DFT results

Within revTPSS, TaSbO5 in Pmmm is found to have a hole mass (harmonic mean over directions) of 1.413 m_e.
Within GGA-PBE, Tl4V2O7 in P-3m1 (-1% uniaxial strain along [1-100]) is found to have a hole mass (harmonic mean over directions) of 0.706 m_e, an energy relative to the unstrained cell of 0.099 meV/atom and a uniaxial stress, positive in tension of -0.173 GPa.
Cs3LuBr6 in Fm-3m was studied in RPBE (remark: doubtful), where its hole mass (harmonic mean over directions) equals 2.801 m_e.
Within r²SCAN, cubic TlO4Cl in F-43m (+0.75% biaxial strain in the (110) plane) (remark: doubtful) is found to have a hole mass (harmonic mean over directions) of 3.452 m_e.
Within GGA-PBE, elpasolite (AlNaK2F6) (+2% biaxial strain in the (111) plane, other dimensions held) (remark: doubtful) is found to have a hole mass (harmonic mean over directions) of 4.344 m_e.
Within GGA-PBE, rhombohedral CaCN2 in R-3m (+4.5% shear strain between [0001] and [1-100]) is found to have a hole mass (harmonic mean over directions) of 0.889 m_e, an energy relative to the unstrained cell of 0.942 meV/atom and a shear stress of 0.472 GPa.
Within LDA, monoclinic ordered Ge0.25Si0.75O2 in C2/m is found to have a hole mass (harmonic mean over directions) of 1.236 m_e.
Within GGA-PBEsol, tetragonal AlScYLaO6 in I-4 is found to have a hole mass (harmonic mean over directions) of 1.103 m_e.
Within r²SCAN, orthorhombic Ti2ZrBa3O9 in Amm2 (+2% biaxial strain in the (001) plane) (remark: doubtful) is found to have a hole mass (harmonic mean over directions) of 1.502 m_e.
KCu2VSe4 in Ama2 (-2% biaxial strain in the (100) plane) was studied in GGA-PBE, where its hole mass (harmonic mean over directions) equals 0.923 m_e, its energy relative to the unstrained cell equals 3.601 meV/atom and its mean in-plane stress, positive in tension equals -1.090 GPa.
rhombohedral ordered In0.5Al1.5O3 in R3 (+1.5% biaxial strain in the (10-10) plane) was studied in GGA-PBE (remark: doubtful), where its hole mass (harmonic mean over directions) equals 1.716 m_e.
Within PBE+D3, monoclinic In2GeSiO7 in Cm (-1% biaxial strain in the (001) plane) is found to have a hole mass (harmonic mean over directions) of 1.991 m_e.